formula  system  theory  remark  Bader charge of the reacting Cu atom at the transition state [e]  Bader charge of the reacting Hf atom at the transition state [e]  Bader charge of the reacting Cl atom at the transition state [e]
Cu(111) (clean surface)  reaction HfCl4 → HfCl3* + Cl* at a full inhibitor layer of 1,2-ethanedithiol (bound by ethanedithiol → C2H5S2* + ½ H2; 6.1 per nm²), less one molecule per cell,, 1.48 nm² cell  r2SCAN+rVV10  a surface atom is drawn up, over an unknown barrier; an unconfirmed saddle; the reference layer relaxed to a lower form  0.56  2.38  -0.68